Simulation summary

Calculations on tetragonal intermetallic LaSc₂Fe in P4/mmm, No. 123 with r2SCAN yield an intensity reflection coefficient at 450 nm of 55 %, an intensity reflection coefficient at 550 nm of 59 %, an intensity reflection coefficient at 633 nm of 61 % and an intensity reflection coefficient at 650 nm of 61 %.

With r2SCAN + SOC, we obtain for tetragonal intermetallic WFe₃ in P4/mmm, No. 123 a MCA constant of -4.27 MJ/m³, a magnetic anisotropy ΔE of -0.45 meV per magnetic atom and a spin-only magnetisation of 1.55 T.

With r2SCAN, we obtain for rhombohedral scandium indium aluminum oxide (ScIn₂AlO₆) in R3, No. 146 a B/G ratio of 2.07, a longitudinal acoustic velocity of 7.28 km s⁻¹, a vt of 3.94 km s⁻¹, an average sound velocity of 4.40 km s⁻¹, a Debye temperature of 585 K and a theoretical minimum κL of 1.7 W/mK.

Calculations on trigonal ScZr₃C₂S₂ in P3m1, No. 156 with r2SCAN yield an interband contribution to ε2 at 3 eV of 9.3 and an interband contribution to ε2 at 5 eV of 7.9.

With r2SCAN, we obtain for MgAg2Ga2 in R-3m a width of the energy range where the principal components of Re ε differ in sign of 0.00 eV and an average interband contribution to Im(ε) in the 800–2500 nm range of 33.

Calculations on tetragonal intermetallic KIn₄ in I4/mmm, No. 139 with r2SCAN yield an occupation n_3p per K atom of 6.0, a potassium 3p band centre (filled states only, Fermi level at zero) of -15.00 eV, an occupation n_5s per In atom of 1.1, an indium 5s band centre (filled states only, Fermi level at zero) of -5.42 eV, an occupation n_5p per In atom of 2.1 and an indium 5p band centre (filled states only, Fermi level at zero) of -2.68 eV.

Calculations on C2H6N8O3 in P-1 with r2SCAN+rVV10 yield an occupation n_2p per N atom of 3.3 and an occupied N 2p band center relative to the valence band maximum of -5.40 eV.

With r2SCAN, we obtain for tetragonal intermetallic TaIr₄Al₅ in P4/mmm, No. 123 an occupation n_5d per Ta atom of 4.2, a tantalum 5d band centre (filled states only, Fermi level at zero) of -2.53 eV, an occupation n_5d per Ir atom of 8.2, an iridium 5d band centre (filled states only, Fermi level at zero) of -4.09 eV, an occupation n_3p per Al atom of 2.2 and an aluminum 3p band centre (filled states only, Fermi level at zero) of -5.26 eV.